{"formula": "BaCu2Se2", "sg": "I4/mmm, No. 139", "xc": "PBEsol", "elastic stiffness c33 [GPa]": 103.6, "elastic stiffness c44 [GPa]": 18.20, "ν_VRH": 0.332, "polycrystalline longitudinal elastic wave velocity vl [km s⁻¹]": 3.803, "polycrystalline transverse sound velocity [km s⁻¹]": 1.906, "Debye temperature from elastic constants [K]": 232.2}
{"formula": "AlBNAs", "sg": "R3m, No. 160", "xc": "PBEsol", "elastic stiffness c33 [GPa]": 349.1, "elastic stiffness c44 [GPa]": 70.77, "ν_VRH": 0.224, "polycrystalline longitudinal elastic wave velocity vl [km s⁻¹]": 8.273, "polycrystalline transverse sound velocity [km s⁻¹]": 4.931, "Debye temperature from elastic constants [K]": 702.2}
{"formula": "3R-copper(I) aluminate", "xc": "PBEsol+D3", "elastic stiffness c33 [GPa]": 593.9, "elastic stiffness c44 [GPa]": 22.99, "ν_VRH": 0.328, "polycrystalline longitudinal elastic wave velocity vl [km s⁻¹]": 7.371, "polycrystalline transverse sound velocity [km s⁻¹]": 3.733, "Debye temperature from elastic constants [K]": 582.2}
{"formula": "BaFe2P2", "sg": "I4/mmm, No. 139", "xc": "PBEsol", "elastic stiffness c33 [GPa]": 118.7, "elastic stiffness c44 [GPa]": 59.54, "ν_VRH": 0.240, "polycrystalline longitudinal elastic wave velocity vl [km s⁻¹]": 5.521, "polycrystalline transverse sound velocity [km s⁻¹]": 3.228, "Debye temperature from elastic constants [K]": 412.9}
{"formula": "SrPd2Ge2", "sg": "I4/mmm, No. 139", "xc": "PBEsol", "elastic stiffness c33 [GPa]": 120.2, "elastic stiffness c44 [GPa]": 40.73, "ν_VRH": 0.325, "polycrystalline longitudinal elastic wave velocity vl [km s⁻¹]": 4.155, "polycrystalline transverse sound velocity [km s⁻¹]": 2.114, "Debye temperature from elastic constants [K]": 262.2}
{"formula": "RuGa", "sg": "R-3m, No. 166", "xc": "PBEsol", "elastic stiffness c33 [GPa]": 399.1, "elastic stiffness c44 [GPa]": 92.29, "ν_VRH": 0.305, "polycrystalline longitudinal elastic wave velocity vl [km s⁻¹]": 5.882, "polycrystalline transverse sound velocity [km s⁻¹]": 3.115, "Debye temperature from elastic constants [K]": 436.8}
{"formula": "ordered Ge0.5Si0.5O2", "sg": "I-4, No. 82", "xc": "PBEsol", "elastic stiffness c33 [GPa]": 63.83, "elastic stiffness c44 [GPa]": 21.30, "ν_VRH": 0.163, "polycrystalline longitudinal elastic wave velocity vl [km s⁻¹]": 4.404, "polycrystalline transverse sound velocity [km s⁻¹]": 2.795, "Debye temperature from elastic constants [K]": 367.9}
{"formula": "Ta2WCN2", "sg": "P3m1, No. 156", "xc": "PBEsol", "elastic stiffness c33 [GPa]": 874.6, "elastic stiffness c44 [GPa]": 264.3, "isotropically averaged Drude plasma energy [eV]": 1.588, "free-carrier plasma energy in the ab plane [eV]": 1.781, "Drude ħω_p (c-axis component) [eV]": 1.103, "orientationally averaged ρλ figure of merit [10⁻¹⁶ Ω m²]": 64.45}